First-principles data

Task: estimate the ωB97M-V//ωB97X-D3(BJ) result for the gas-phase dissociation RhBr(CO)2⁻ → Rh(CO)2 + Br⁻ (remark: not checked against measurements).
Answer: energy change on dissociation at 0 K 2.12 eV

Q: What does ωB97M-V//ωB97X-D3(BJ) give for anion dissociation (SnH2Br2⁻ → SnHBr2 + H⁻, gas phase) (remark: not checked against measurements)?
A: The energy change on dissociation at 0 K is 3.79 eV.

Q: What does ωB97M-V//ωB97X-D3(BJ) give for anion dissociation (ZrF4(C2H4)⁻ → ZrF3(C2H4) + F⁻, gas phase) (remark: not checked against measurements)?
A: The energy change on dissociation at 0 K is 3.84 eV.

Task: estimate the ωB97M-V//ωB97X-D3(BJ) result for the reaction BHBr⁺(g) → BH(g) + Br⁺(g) (remark: not checked against measurements).
Answer: energy change on dissociation at 0 K 7.88 eV